Simulation summary

Crystal; Symmetry; Case; Theory; Remark; Formation energy per atom [eV/atom]
BaIr2Sn2; I4/mmm, No. 139; -; optB88-vdW; doubtful: it includes the strain energy of another functional's geometry; -0.4
discandium carbide; P-3m1, No. 164; -; PBEsol; -; -0.5
Mg3MoN3; Cmcm, No. 63; -; HSE06; doubtful: it includes the strain energy of another functional's geometry; -0.6
Nb4Mn6SiGe; P-3m1, No. 164; -; r2SCAN; -; -0.3
SiGe3; I-42d, No. 122; -; r2SCAN; -; 0.0
Rb2WClI2Br3; Fmm2, No. 42; -; PET-MAD-S 1.6 (machine-learned potential); -; -1.2
Mo3Al2C; P4_132, No. 213; -; HSE06; doubtful: it includes the strain energy of another functional's geometry; -0.2
Ta4TiPt3; Cmmm, No. 65; -; HSE06; doubtful: it includes the strain energy of another functional's geometry; -0.6
Nb2Au; P4/nmm; -; r2SCAN; -; -0.1
Pb4SSe2Te; R3m, No. 160; -; r2SCAN; -; -0.6
SrTeH6; C2/m, No. 12; -; r2SCAN; -; 0.3
Na2Li2ZrS2O2; C2/m; -; PBEsol; -; -1.8
lutetium orthotantalate; I4_1/a, No. 88; -; HSE06; -; -3.4
Al8AsP3Sb4; R-3m; -; HSE06; doubtful: it includes the strain energy of another functional's geometry; -0.1
MgZnGa4Se6Te2; C2, No. 5; -; PBEsol; -; -0.6
HfTaS2Se2; Cm; sheet, 1 layer; r2SCAN+D3(BJ); -; -1.3
Mg3CdCu6Ga2; P3m1, No. 156; -; HSE06; doubtful: it includes the strain energy of another functional's geometry; -0.2
ScAl2Si2; P-3m1, No. 164; -; LDA; doubtful: it includes the strain energy of another functional's geometry; -0.3
Zr2Sn; P4/nmm, No. 129; -; r2SCAN+rVV10; -; -0.6
CsTl2NbTe3Se; Cm, No. 8; -; r2SCAN; -; -0.7
InAuAs2; C2/m; -; optB86b-vdW; doubtful: it includes the strain energy of another functional's geometry; -0.1
CuHfP2; P4/nmm; -; WC; -; -0.8
Mg4Cd6SeS3Te6; C2, No. 5; -; r2SCAN; -; -0.8
Li3OsO4; C2/m; -; HSE06; "not the ground state; doubtful: it includes the strain energy of another functional's geometry"; -1.6